Simulation summary

1. diamond cubic Si [Fd-3m], As on Si's site next to Te on Si's site, in its lowest form at each charge: HSE (remark: the pair may not be bound; a charge isn't stable at this strain) formation energy relative to the unstrained crystal at -2% biaxial strain in the (001) plane, most stable orientation, defect charge +2, Fermi energy at the valence band edge 438 meV, formation energy relative to the unstrained crystal at +2% biaxial strain in the (001) plane, most stable orientation, defect charge +2, Fermi energy at the valence band edge 50 meV, E_form(ε = -1%) − E_form(ε = 0), uniaxial σ ∥ [110], q = +2, EF = EV, lowest-energy orientation 180 meV